DFT results

When the gas-phase ligand exchange NbI5 + Si2H6 → NbHI4 + SiH3SiH2I is calculated with r2SCAN-D4//ωB97X-D3(BJ) (remark: not checked against measurements), the heat of reaction ΔH at 298 K is 5.8 kJ mol⁻¹.
When the gas-phase reaction Ru(chd)(CO)3 → Ru(CO)3 + chd (chd: 1,3-cyclohexadiene) is calculated with PBE0-D3(BJ) (remark: not checked against measurements), the ΔH$_{rxn}$ at 298 K is 269.0 kJ mol⁻¹ and the entropy change of the reaction at 298 K and 1 bar is 206 J/(mol K).
We ran r2SCAN-D4//ωB97X-D3(BJ) on the gas-phase reaction Al(CH3)3 + Si(NH2)4 → Al(CH3)2(NH2) + Si(CH3)(NH2)3 (second reactant: a molecular model of an amino group; surface modeled: silicon nitride) (remark: not checked against measurements) and found that its heat of reaction ΔH at 298 K is -30.9 kJ mol⁻¹.
When the gas-phase reaction ZrCp2Cl2 → ZrCp2Cl + Cl is calculated with rev-vdW-DF2//PBE0-D3(BJ) (remark: not checked against measurements), the ΔH$_{rxn}$ at 298 K is 428.7 kJ mol⁻¹.